formula, space group, method, atomic volume [Å^3/atom]
orthorhombic GaS2Sc4, Cmcm, DFT-r2SCAN, 19.6